Calculated properties

one Co interstitial in organosilicate glass (SiCOH) with one CH3 per Si, charge 0 e, most stable site in each amorphous cell, cell-averaged / r²SCAN+rVV10 on r²SCAN geometries (remark: not checked against measurements; the glass is a bond-switching model) / incorporation energy with respect to bulk Co: 3.40 eV / solution energy referenced to the isolated Co atom: -1.49 eV
added Cu atom in a-WO3, q = +2, midgap Fermi level, mean over the most stable site in each supercell / r2SCAN (remark: not checked against measurements; a learned potential made the glass; the glass settled further in some cells) / incorporation energy with respect to bulk Cu: -1.93 eV / solution energy referenced to the isolated Cu atom: -5.83 eV
amorphous hydrogenated carbon (a-C:H) containing 36 at.% hydrogen (C96H54 model), one NO molecule, lowest-energy site in one cell, centered 2.64 Å from the nearest atom of the pristine glass, shortest contact N–H 2.37 Å / rev-vdW-DF2 on r²SCAN+rVV10 geometries (remark: not checked against measurements; the glass is a bond-switching model; the search can miss sites where the gas takes an electron or reacts) / E_sol (vs. free gas, < 0 if bound): -0.37 eV
WN (Pm-3m), Li on W's site, rich limits set by the pure elements or spontaneous vacancies, ignoring other compounds / PBEsol on r²SCAN geometries (remark: not checked against measurements) / solution energy of Li under W-rich conditions, relative to bulk Li: 1.81 eV / solution energy of Li under N-rich conditions, relative to bulk Li: 0.72 eV
hydrogenated amorphous silicon carbonitride (SiCN:H) with 39% H (modelled as Si36N22C28H54), one CO molecule, at one cell's lowest site, centred 2.96 Å from the nearest atom of the undisturbed glass, closest contact C to H 2.66 Å / r²SCAN on r²SCAN+rVV10 geometries (remark: not checked against measurements; the glass is a bond-switching model; for the intact gas, which may also react with the glass) / E_sol (vs. free gas, < 0 if bound): -0.15 eV
Ni1 Si1 (Pnma), Zn_i center / r2SCAN (remark: not checked against measurements; it pushes an atom of Ni off its site) / E_sol(Zn) vs. bulk Zn: 2.33 eV
Co1 Si2 (Fm-3m), Sn_Si center, chemical-potential range limited by precipitation of the pure elements or by vacancies forming spontaneously, without other compounds as competing phases / PBEsol on r²SCAN geometries (remark: not checked against measurements) / solution energy of Sn under Co-rich conditions, relative to bulk Sn: 0.92 eV / solution energy of Sn under Si-rich conditions, relative to bulk Sn: 1.79 eV
N1 Nb1 (P-6m2), Cu_N center / r2SCAN (remark: not checked against measurements) / solution energy of Cu relative to bulk Cu and N2: 8.42 eV
an extra Ru atom in amorphous La2O3, charge -1, Fermi level at mid-gap, mean over cells' lowest sites / DD-PBE0 on r²SCAN geometries (remark: not checked against measurements; a learned potential made the glass; charge or spin leaves the guest in some cells; the glass settled further in some cells) / solution energy referenced to the isolated Ru atom: -1.77 eV
added Li atom in a-MgSiO3, q = +1, midgap Fermi level, mean over the most stable site in each supercell / r²SCAN+rVV10 on r²SCAN geometries (remark: not checked against measurements; a learned potential made the glass; the glass settled further in some cells) / incorporation energy with respect to bulk Li: -2.58 eV / solution energy referenced to the isolated Li atom: -4.20 eV
added Na atom in a-SiO2, q = +1, midgap Fermi level, mean over the most stable site in each supercell / r2SCAN (remark: not checked against measurements; a learned potential made the glass) / incorporation energy with respect to bulk Na: -1.80 eV / solution energy referenced to the isolated Na atom: -2.88 eV
C1 Nb1 (Fm-3m), Co_Nb center / PBEsol on r²SCAN geometries (remark: not checked against measurements; the ideal crystal is unstable in this method) / defect formation energy of dissolved Co, chemical potentials fixed by bulk Co and bulk Nb: 3.92 eV
Al3 Ti1 (I4/mmm), Ir_Al center, most favorable crystallographically distinct site, rich conditions limited only by the pure elements or spontaneous vacancies, no other intermetallics or compounds included / r2SCAN (remark: not checked against measurements) / solution energy of Ir under Ti-rich conditions, relative to bulk Ir: -1.03 eV / solution energy of Ir under Al-rich conditions, relative to bulk Ir: -0.45 eV
porous low-k organosilicate glass (SiCOH) with two methyl groups per three Si atoms (simulated as Si27C18O45H54), one HF molecule, lowest-energy site in one cell, centered 2.65 Å from the nearest atom of the pristine glass, shortest contact H–O 1.66 Å / r²SCAN on r²SCAN+rVV10 geometries (remark: not checked against measurements; the glass is a bond-switching model) / E_sol (vs. free gas, < 0 if bound): -0.44 eV
a-Si:H with 10 at.% H (H12Si108 model), one HCl molecule, lowest-energy site in one cell, centered 2.78 Å from the nearest atom of the pristine glass, shortest contact H–Si 2.07 Å / r²SCAN+rVV10 (remark: not checked against measurements; a learned potential made the glass; for the intact gas, which may also react with the glass) / E_sol (vs. free gas, < 0 if bound): 0.33 eV / ZPE correction to E_sol: 0.00 eV
added Mg atom in a-SiO2, q = +1, midgap Fermi level, mean over the most stable site in each supercell / r2SCAN (remark: not checked against measurements; a learned potential made the glass) / incorporation energy with respect to bulk Mg: 0.40 eV / solution energy referenced to the isolated Mg atom: -1.31 eV
Ag (Fm-3m), F trapped at a vacancy, F next to 12 Ag, including the vacancy's formation, F taken from F2 gas / PBEsol on rescaled r²SCAN geometries (remark: not checked against measurements; it has a very soft mode at the vacancy, so its vibrations are rough) / solution energy E_sol with r²SCAN ZPE: -1.30 eV
an extra Cu atom in amorphous Nb2O5, charge +1, Fermi level at mid-gap, mean over cells' lowest sites / DD-PBE0 on r²SCAN geometries (remark: not checked against measurements; a learned potential made the glass; the glass settled further in some cells) / solution energy referenced to the isolated Cu atom: -3.52 eV
extra Ga atom in organosilicate glass (SiCOH) with one methyl group to three Si, q = +1, midgap Fermi level, mean over the most stable site in each supercell / r²SCAN+rVV10 on r²SCAN geometries (remark: not checked against measurements; the glass is a bond-switching model) / incorporation energy with respect to bulk Ga: 1.23 eV / solution energy referenced to the isolated Ga atom: -1.80 eV
N1 Ta1 (P-6m2), oxygen trapped by the nitrogen vacancy, O coordinated by 6 Ta and 8 N, vacancy formation energy included, O from H2O releasing H2, removed N referenced to elemental N / r2SCAN (remark: not checked against measurements) / energy of solution ΔE_sol (ZPE not included): 1.79 eV / solution energy E_sol including zero-point energy: 1.57 eV
added Ag atom in a-As2Se3, q = -1, midgap Fermi level, mean over the most stable site in each supercell / r2SCAN (remark: not checked against measurements; a learned potential made the glass; the guest binds to a flaw of the glass in some cells) / incorporation energy with respect to bulk Ag: -0.08 eV / solution energy referenced to the isolated Ag atom: -2.95 eV
Si2 Ti1 (Fddd), Ge_Si center / r2SCAN (remark: not checked against measurements) / defect formation energy of dissolved Ge, chemical potentials fixed by bulk Ge and bulk Si: 0.32 eV
Si2 W1 (I4/mmm), Ti_Si center, chemical-potential range limited by precipitation of the pure elements or by vacancies forming spontaneously, without other compounds as competing phases / optB86b-vdW on r²SCAN geometries (remark: not checked against measurements; may not be converged with the cell's size) / solution energy of Ti under W-rich conditions, relative to bulk Ti: 0.37 eV / solution energy of Ti under Si-rich conditions, relative to bulk Ti: 0.84 eV
C1 Ta1 (Fm-3m), Ru_Ta center, chemical-potential range limited by precipitation of the pure elements or by vacancies forming spontaneously, without other compounds as competing phases / optB86b-vdW on r²SCAN geometries (remark: not checked against measurements) / solution energy of Ru under Ta-rich conditions, relative to bulk Ru: 2.42 eV / solution energy of Ru under C-rich conditions, relative to bulk Ru: 1.82 eV